First-principles data

ZrAl2Mn3 [P4/mmm]
functional: GGA-PBEsol
remark: doubtful: it relaxed to a cell whose proportions differ from the given one's by over 8%
volume per atom: 13.7 Å3/atom

Ru2CuAl3 [Cmmm, #65], under an applied pressure of 7.5 GPa
functional: r2SCAN+SOC
density of states within about 0.2 eV of the Fermi energy: 0.283 states/eV per atom

V3Ta2NbC6 [P-3m1]
functional: rSCAN
ΔH_f: -0.63 eV/atom

ScInSe2O6F2 [Pm]
functional: GGA-PBEsol
static dielectric constant ε_0: 9.7

Ca2Cu [I4/mmm, #139]
functional: WC+SOC
remark: doubtful
density of states within about 0.2 eV of the Fermi energy: 0.915 states/eV per atom

Ti3Mo2Zn [P4/mmm, #123]
functional: r²SCAN
density: 7.049 g/cc
average nearest-neighbor distance: 2.699 angstrom
lattice parameter a: 3.207 angstrom
lattice parameter c: 9.182 angstrom
Zn-site bond length averaged over the 14 nearest neighbours: 2.936 angstrom

KCuCl2 [I-42d, #122], biaxially strained by -0.75% in the (001) plane
functional: GGA-PBEsol
remark: without LO-TO splitting
highest Γ-point phonon frequency: 275 cm⁻¹

molybdenum(VI) sulfide (MoS3) [Imma, #74], biaxially strained by +1% in the (001) plane
functional: HSE06
remark: without LO-TO splitting
highest Γ-point phonon frequency: 469 cm⁻¹